Simulation summary

Calculations on the (0001) face of hexagonal Mn3Ge (Mn3Ge-terminated, with Mn3Ge beneath) with r2SCAN meta-GGA yield a surface energy of 1.3 J/m². With r2SCAN+rVV10, we obtain for the (0 1 0) face of Rb2S3 (Cmc2_1) (S-terminated, with 2 S beneath) a calculated gap at face of 1.03 eV.